At the DFT-PBE level, PbSiGe$_{2}$ (space group P-4m2) shows a stiffness matrix element C44 of 34.90 GPa, an isotropic Poisson ratio (VRH) of 0.255, a polycrystalline longitudinal sound velocity of 3.888 km s⁻¹, a shear sound speed (polycrystalline) of 2.229 km s⁻¹ and a θ$_{D}$^el of 244.8 K.

At the PET-OMat-S (machine-learned potential) level, AlRuLa$_{2}$O$_{6}$ (space group P4/mmm) shows a stiffness matrix element C44 of 30.33 GPa.

At the PBE+D3 level, Ba$_{2}$Ag$_{2}$PBi (space group P-6m2) shows a stiffness matrix element C44 of 21.49 GPa.

According to MACE-MPA-0 (machine-learned potential), ordered CdS$_{0.25}$Se$_{0.25}$Te$_{0.5}$ (space group P3m1) has a stiffness matrix element C44 of 11.03 GPa, an isotropic Poisson ratio (VRH) of 0.344, a polycrystalline longitudinal sound velocity of 3.256 km s⁻¹, a shear sound speed (polycrystalline) of 1.589 km s⁻¹ and a θ$_{D}$^el of 166.6 K.

At the DFT (LDA) level, ordered HgSe$_{0.4}$Te$_{0.6}$ (space group I-4m2) shows a stiffness matrix element C44 of 19.90 GPa, an isotropic Poisson ratio (VRH) of 0.372, a polycrystalline longitudinal sound velocity of 2.909 km s⁻¹, a shear sound speed (polycrystalline) of 1.313 km s⁻¹ and a θ$_{D}$^el of 139.5 K.

According to PET-OMAD-S (machine-learned potential), Bi$_{6}$AlGa$_{5}$ (space group P3m1) has a stiffness matrix element C44 of 14.99 GPa, an isotropic Poisson ratio (VRH) of 0.301, a polycrystalline longitudinal sound velocity of 2.951 km s⁻¹, a shear sound speed (polycrystalline) of 1.575 km s⁻¹ and a θ$_{D}$^el of 165.5 K.

According to DFT-PBEsol, AlGaCo (space group F-43m) has a stiffness matrix element C44 of 48.22 GPa, an isotropic Poisson ratio (VRH) of 0.335, a polycrystalline longitudinal sound velocity of 5.759 km s⁻¹, a shear sound speed (polycrystalline) of 2.868 km s⁻¹ and a θ$_{D}$^el of 390.7 K.

According to DFT-PBE, cubic zirconium oxysulfide has a stiffness matrix element C44 of 53.19 GPa, an isotropic Poisson ratio (VRH) of 0.327, a polycrystalline longitudinal sound velocity of 6.418 km s⁻¹, a shear sound speed (polycrystalline) of 3.252 km s⁻¹ and a θ$_{D}$^el of 432.6 K.

According to DFT-PBEsol, Sn$_{2}$Ir (space group Fm-3m) has a stiffness matrix element C44 of 33.87 GPa, an isotropic Poisson ratio (VRH) of 0.370, a polycrystalline longitudinal sound velocity of 3.985 km s⁻¹, a shear sound speed (polycrystalline) of 1.808 km s⁻¹ and a θ$_{D}$^el of 218.9 K.

At the PET-OMat-S (machine-learned potential) level, Fe2AsI (space group P-6m2) shows a stiffness matrix element C44 of 6.35 GPa and an isotropic Poisson ratio (VRH) of 0.337.

At the SevenNet-0 (machine-learned potential) level, Al$_{2}$Sc$_{2}$C$_{2}$Si (space group R3m) shows a stiffness matrix element C44 of 24.14 GPa.

According to PET-OMat-S (machine-learned potential), Mn$_{3}$Pt$_{3}$Fe$_{2}$ (space group P-4m2) (remark: not the ground state) has a stiffness matrix element C44 of 95.43 GPa and an isotropic Poisson ratio (VRH) of 0.207.

At the PET-OMat-S (machine-learned potential) level, InGa4AsSb4 (space group R3m) shows a stiffness matrix element C44 of 22.94 GPa.

According to DFT-PBEsol, Pt$_{2}$NBr (space group P-4m2) has a stiffness matrix element C44 of 6.40 GPa and an isotropic Poisson ratio (VRH) of 0.434.

According to AM05, L12 AuCu$_{3}$ has a stiffness matrix element C44 of 94.26 GPa, an isotropic Poisson ratio (VRH) of 0.344, a polycrystalline longitudinal sound velocity of 4.524 km s⁻¹, a shear sound speed (polycrystalline) of 2.205 km s⁻¹ and a θ$_{D}$^el of 315.8 K. Experiment gives it a C44 of 66.3 GPa (single crystal) and a Debye temperature of 285 K (ordered L1_2, calorimetric).

At the PET-MAD-S 1.6 (machine-learned potential) level, ordered In$_{0.5}$Al$_{0.5}$N (space group P3m1) shows a stiffness matrix element C44 of 68.84 GPa, an isotropic Poisson ratio (VRH) of 0.290, a Vickers hardness (empirical model) of 12.62 GPa, a polycrystalline longitudinal sound velocity of 7.182 km s⁻¹, a shear sound speed (polycrystalline) of 3.907 km s⁻¹ and a θ$_{D}$^el of 553.6 K.